Crystal & Theory & Drift velocity of electrons at breakdown [10⁷ cm/s] \\
\hline
10 µm of 3C-C, doped to 7e15 cm⁻³ & PBE electron-phonon scattering with PBE bands corrected to HSE06, in an energy-diffusion equation & 1.76 \\